* C5Si3W2 in Imm2, -3% [010] uniaxial strain: LDA density of electronic states g(E) within roughly 0.2 eV on either side of the Fermi level 0.438 states/eV per atom
* intermetallic Au6ZnGa in P-6m2: PET-OMAD-S (machine-learned potential) modulus of rigidity (Hill average) 14.40 GPa, Young's modulus (Voigt–Reuss–Hill average) 41.82 GPa, elastic stiffness constant C11 170.7 GPa, elastic stiffness constant C12 136.3 GPa, elastic stiffness constant C13 132.0 GPa, elastic stiffness constant C33 168.5 GPa
* intermetallic Mo2Co5Rh in Amm2, biaxially strained by +3% in the (010) plane, cell otherwise fixed: HSE03 density of electronic states g(E) within roughly 0.2 eV on either side of the Fermi level 0.532 states/eV per atom, near-EF spin polarization 11.82 %, maximum site-projected spin moment 1.916 Bohr magnetons
* intermetallic Sr2Au3Ag4 in Fmmm: r2SCAN calculated bandgap energy 0.00 eV